{"compound": "Mo2Co2IrSi4", "space_group": "Cm", "method": "BEEF-vdW", "remark": "doubtful: it includes the strain energy of another functional's geometry", "formation energy referenced to the Imm2 phases of Mo2Co3Si4 and Mo2Ir3Si4 [meV/atom]": 20.13}